- SiH₂F* decomposition to SiH₂* + F* on the Si termination of C49-TiSi₂(021) in the a < c < b cell setting: harmonic transition-state theory on r2SCAN+rVV10//rev-vdW-DF2 (remark: the same calculation in rev-vdW-DF2 missed its lab check on barriers) log10 of the forward rate constant in s⁻¹ (200 °C) 3.2, log10 of the forward rate constant in s⁻¹ (300 °C) 4.8, log10 of the forward rate constant in s⁻¹ (400 °C) 5.9, log10 of the backward rate constant in s⁻¹ (300 °C, per site at unit coverages) 4.6
- the reaction CN* → C* + N* on Si-terminated MnP-type RhSi(011) (axes b < a < c): harmonic transition-state theory on r2SCAN+rVV10//rev-vdW-DF2 (remark: the same calculation in rev-vdW-DF2 missed its lab check on barriers; the barrier may be too low, as DFT didn't follow the whole path) log10 of the forward rate constant in s⁻¹ (200 °C) -25.4, log10 of the forward rate constant in s⁻¹ (300 °C) -19.0, log10 of the forward rate constant in s⁻¹ (400 °C) -14.5, log10 of the backward rate constant in s⁻¹ (300 °C, per site at unit coverages) 0.1